Computed values

1. Si(111), with one F on each top Si atom, etch step (*Si)3Si• + CHF3(g) → (*Si)3SiF + CHF2(g) (the dangling bond taking F from CHF3), 1.15 nm² cell: transition-state theory on HSE06-D3(BJ)//r2SCAN+rVV10 (remark: this method missed its lab check on barriers; semilocal DFT tends to lower or remove radicals' barriers) log10 of the rate per vacant site in s⁻¹ for barrier crossing from the gas phase, 1 Torr and 25 °C -14.1, log10 of the rate per vacant site in s⁻¹ for barrier crossing from the gas phase, 1 Torr and 250 °C -6.7, log10 of the rate per vacant site in s⁻¹ for barrier crossing from the gas phase, 1 Torr and 600 °C -2.6, log10 of the rate constant (s⁻¹) from the adsorbed state at 25 °C -6.0, log10 of the rate constant (s⁻¹) from the adsorbed state at 250 °C 2.1
2. α-quartz SiO2(0001) with 9.7 OH per nm², all in geminal Si(OH)2 pairs, etch step (*O)SiF3 + HCl(g) → *OH + SiClF3(g) (HCl breaking the last Si-O back bond; once the site has reacted with 1 HF), 1.44 nm² cell: transition-state theory on HSE06-D3(BJ)//r2SCAN+rVV10 (remark: r2SCAN+rVV10 missed its lab check on barriers) log10 of the rate per vacant site in s⁻¹ for barrier crossing from the gas phase, 1 Torr and 25 °C -22.7, log10 of the rate per vacant site in s⁻¹ for barrier crossing from the gas phase, 1 Torr and 250 °C -12.1, log10 of the rate per vacant site in s⁻¹ for barrier crossing from the gas phase, 1 Torr and 600 °C -6.4, log10 of the rate constant (s⁻¹) from the adsorbed state at 25 °C -16.9, log10 of the rate constant (s⁻¹) from the adsorbed state at 250 °C -4.5, log10 of the rate constant (s⁻¹) from the adsorbed state at 600 °C 2.1